First-principles data

interfacial B interstitial in the coincidence cell of tetragonal MoSi2(110) on Ta-terminated WC-type TaN(0001), one solute atom per 0.71 nm², matched at 4:9 surface cells, rotated by 0.1°, TaN strained by 2.8% and 2.5% by r2SCAN (remark: this method missed its lab check; an idealized interface, with no sites tried inside the TaN; the host has moments that may be an artifact; the conductor would break within itself first) -> Rice-Wang change in work of separation per solute atom, solute on the MoSi2 fracture surface (negative if embrittling) 0.30 eV, W_sep(segregated) − W_sep(clean) per unit area, solute on the MoSi2 fracture surface 0.07 J/m^2
TiO2 (anatase, 8 f.u.) with Ti partially replaced by 1 Al and 1 V, lowest arrangement found, stress-free by r²SCAN+rVV10 (remark: this method missed its lab check; these methods wrongly put other TiO2 phases below rutile) -> energy relative to rutile 31.0 meV per formula unit
freestanding (10-10)-oriented α-Al2O3 (corundum structure, R-3c) film 12 cation layers thick, indexed on a 4.8 × 4.8 × 13.0 Å cell, with 3 HCl taken up on each face per 62 Å² cell by r²SCAN+rVV10 (remark: not checked against measurements; sensitive to the arrangement of H) -> absolute difference in E_vac between the top and bottom surfaces 0.00 eV
pristine (110) facet of Mo, ordered monolayer of the phosphonic acid C2H7O3P (R-PO(OH)2 → RPO3H* + ½ H2, R = ethyl), 4.09 molecules per nm², 2 per cell by optB88-vdW on rev-vdW-DF2 geometries (remark: not checked against measurements) -> reaction energy per molecule relative to the uncoated surface and gas-phase molecules (negative = favorable) -2.99 eV
Cl⁺ + H + 2e⁻ channel of gas-phase HCl electron ionization by B2GP-PLYP-D3(BJ)//ωB97X-D3(BJ) (remark: not checked against measurements) -> minimum energy thermochemically required for the reaction at 0 K 17.14 eV
gaseous SiCpMe2⁻, singlet, anion of: (cyclopentadienyl)dimethylsilicon by ωB97X-D3(BJ) -> Si Hirshfeld charge -0.08 e, Hirshfeld charge of the cyclopentadienyl ligand -0.45 e, min. Hirshfeld charge per Me ligand -0.24 e, Hirshfeld charge per methyl ligand (most positive value) -0.23 e
the reaction NiCp(NO)* + O* → Ni(cyclo[CCHCHCHCH])(NO)* + OH* on Ni(111) by optB88-vdW//rev-vdW-DF2 (remark: this method puts whole depositions too far uphill; a ligand is bound by another atom than usual) -> reaction energy with each species adsorbed separately -0.22 eV
isolated In⁰–Xe⁰ atom pair, lowest electronic state found, relative to the separate atoms by scalar-relativistic ωB97M-V (remark: not checked against measurements) -> interatomic potential at 0.8 Å 759.4 eV, interatomic potential at 0.9 Å 485.2 eV, interatomic potential at 1 Å 310.1 eV, interatomic potential at 1.1 Å 201.1 eV, interatomic potential at 1.2 Å 133.5 eV, interatomic potential at 1.3 Å 90.80 eV
4-layer MoSe2 van der Waals homostructure in AbA-CaC-AcA-CaC registry, sites lettered from the bottom, anions in capitals by r²SCAN+rVV10 (remark: not checked against measurements) -> V_2 − V_1 (mean electrostatic potential at each layer's atoms, layers numbered from the bottom) 54.2 mV, areal density of electrons transferred upward from layer 1 to layer 2 -1.56 ×10¹² cm⁻², V_3 − V_2 (mean electrostatic potential at each layer's atoms, layers numbered from the bottom) 0.5 mV, areal density of electrons transferred upward from layer 2 to layer 3 0.01 ×10¹² cm⁻², V_4 − V_3 (mean electrostatic potential at each layer's atoms, layers numbered from the bottom) -7.4 mV, areal density of electrons transferred upward from layer 3 to layer 4 0.09 ×10¹² cm⁻²
elemental silicon, Ta substitutional, charge -1, 2 unpaired electrons, no free-carrier scattering, 1e20 defects/cm³ by PBEsol (partly with r²SCAN force constants) + T-matrix and Boltzmann transport (remark: the same calculation in r2SCAN missed its lab check on dopants that give free carriers; leaves out scattering by the defect's spin or reorientation; from a small supercell, whose images affect the defect strongly) -> phonon thermal conductivity at 300 K with the defect's mass mismatch but unchanged force constants 52.4 W/(m·K), phonon thermal conductivity at 300 K with defect-induced force-constant changes but no mass difference 72.8 W/(m·K)
titanium disilicide (space group Cmcm), [10-1](010) slip, between atomic planes 1.58 Å apart, axes a < c < b by r2SCAN -> magnitude of the slip vector 5.015 Å
SiO2 on strained Si0.5Ge0.5(001), lattice-matched in-plane to Si, Si dangling bond (backed by two Si and one Ge, a centre of the Pb family) near the interface, 0.9 Å into the Si0.5Ge0.5 from interface 1, total charge 0, reaction: Si• + H2 → Si-H + H by r²SCAN + harmonic transition-state theory (remark: one path at one site in one model; the released atom ends up bonded, not free; the reactants have a lower arrangement; only H's modes are counted; no tunnelling; the same calculation in HSE06 missed its lab check) -> KIE (kH/kD) of the forward reaction at 125 °C 4.6, KIE (kH/kD) of the forward reaction at 400 °C 2.8
(2×1) phase of Cl-covered Ge(001), reaction H2(g) + Cl* → H* + HCl(g) (exchange with a surface group; the two bonds swap partners) at a surface Sn atom next to Ge, 2.56 nm² cell by RPBE//r²SCAN+rVV10 (remark: not checked against measurements) -> adsorption energy before reaction, E(adsorbed) − E(separated) 0.03 eV, reaction energy with both reactants and products at infinite separation 0.53 eV, E_rxn with the gaseous product still adsorbed, relative to the separated reactants 0.65 eV, E_des of the gaseous product -0.12 eV
amorphous In-Ga-Zn-O (In:Ga:Zn = 10:1:1), O atom (neighbours In at 2.07 Å (which has 5 O), In at 2.19 Å (5 O), In at 2.29 Å (5 O), In at 2.43 Å (6 O); 3.05 Å from the defect) at an O vacancy holding one H (charge -1; as H on metal; the missing O was bonded to 4 In; nearest metals In at 1.7 Å, In at 1.9 Å, In at 2.2 Å, In at 3.1 Å and In at 3.7 Å) by r²SCAN ΔSCF (remark: not checked against measurements; a learned potential made the glass; it may ionize in a larger cell; metals trap two of the electrons, and in HSE06 such forms are almost never as stable as charge +1; without the cell's charged background, about 0.2 eV higher per unit of positive charge) -> O 1s chemical shift in binding energy, referenced to the average of all O sites in the defect-free film 0.13 eV
monoclinic (P21/c) HfO2 with Ce on 6.25% of the cation sites, clamped to the polar phase's (001) plane at -1% biaxial strain, in its own lowest orientation, one quasi-random Hf30Ce2O64 cell by LDA (remark: not checked against measurements) -> mean static dielectric constant at fixed strain 17.9, out-of-plane static permittivity at fixed strain, long axis along the film normal and twofold axis in plane 15.2, average ion-clamped dielectric constant ε∞ 5.17, smallest principal component of the clamped static dielectric tensor 15.0, intermediate principal static dielectric constant (strain-clamped) 18.7, largest principal low-frequency dielectric constant, clamped (fixed strain) 20.0
the reaction AlH(CH3)2* + Ti(CH3)Cl3* → AlH(CH3)2Cl* + Ti(CH3)Cl2* on Al-terminated γ-TiAl(110) by harmonic transition-state theory on RPBE//rev-vdW-DF2 (remark: a bond is so stretched that an adsorbate may be little more than its pieces; may include the slab's own magnetism) -> log10 of the reverse rate coefficient in s⁻¹ per surface site at 300 °C, for unit coverages of the reacting species 6.7
zinc blende AlN with Ge on 12.5% of the cation sites and compensating vacancies on 4.17% of the cation sites, stress-free, one quasi-random Al40Ge6N48 cell by LDA (remark: not checked against measurements) -> energy difference from the wurtzite phase, E − E_wurtzite 46.8 meV per formula unit
SiOCH, modeled as methylated amorphous SiO2 with 2.8 Si-CH3 and 1.4 OH per nm², benzotriazole adsorbed, 1.45 nm² cell by optB88-vdW//r²SCAN+rVV10 (remark: not checked against measurements; one patch of a glass that a learned potential made; the slab may have a lower form) -> adsorption energy for molecular (undissociated) adsorption, negative if favourable -1.05 eV
2H-MoS2 (space group P63/mmc), N on S's site next to interstitial H, 2H polytype, at the measured lattice, charge 0, C3v symmetry by HSE06 -> length of the defect's N-H bond 1.016 Å
a-SiC:H with 42 at.% H (modeled as Si40C44H60), reaction Si-CH3 + H2O → Si-OH + CH4 of one molecule with one Si-CH3 bond, at one 1.89 Å bond picked as typical, with the attacked Si bonded to 4 C, and the leaving C to 3 H and 1 Si at angles of 104°, 109° and 122° to the bond by transition-state theory on r²SCAN+rVV10 (remark: not checked against measurements; the glass is a bond-switching model; no tunnelling or back reaction) -> log10 of the pre-exponential factor in s⁻¹ at 25 °C, including the zero-point contribution 12.7, log10 of the first-order rate constant in s⁻¹ at 400 °C for a molecule adjacent to the bond -6.5, log10 of the number of reactions per bond per second at 400 °C when equilibrated with the gas at 1 bar -9.6, log10 of the pre-exponential factor in s⁻¹ at 400 °C, including the zero-point contribution 11.6, log10 of the first-order rate constant in s⁻¹ at 900 °C for a molecule adjacent to the bond 0.8, log10 of the number of reactions per bond per second at 900 °C when equilibrated with the gas at 1 bar -3.2
the reaction Rh(CH2CHCH2)(CO)* → Rh(CO)* + CH2CHCH2* on Rh(111) by optB88-vdW//rev-vdW-DF2 (remark: the same calculation in rev-vdW-DF2 missed its lab check; DFT didn't follow the whole path) -> intrinsic activation energy of the surface step, from the adsorbed reactant 0.28 eV
dissociative electron attachment to gas-phase HfCl(NH2) yielding Cl⁻ and Hf(NH2) by B2GP-PLYP-D3(BJ)//ωB97X-D3(BJ) (remark: not checked against measurements; the spin-orbit correction may lower a closed shell slightly too much) -> minimum energy thermochemically required for the reaction at 0 K 1.75 eV
AsNb3Te3 (space group P63/m), r2SCAN structure by PBEsol -> ⟨vF⟩ 2.75 ×10⁵ m/s
amorphous InGaZnO4 cooled from the melt at 270 K/ps, O atom (bonded to 1 In and 3 Zn; to 2 In and 2 Zn without the defect; 2.92 Å from the defect) at an O vacancy holding one H (charge -1; as H on metal; the missing O was bonded to 1 In, 1 Ga and 1 Zn; nearest metals Zn at 1.5 Å, Ga at 2.0 Å, In at 2.8 Å, In at 3.2 Å and Ga at 3.3 Å) by r2SCAN (remark: not checked against measurements; a learned potential made the glass; it may ionize in a larger cell; metals trap two of the electrons, and in HSE06 such forms are almost never as stable as charge +1; without the cell's charged background, about 0.2 eV higher per unit of positive charge; with the core hole its sign may differ) -> O 1s binding energy shift in the initial-state approximation, relative to the O mean in the pristine film -0.23 eV, initial-state oxygen 1s core-electron binding energy minus that of the same atom without the defect -0.42 eV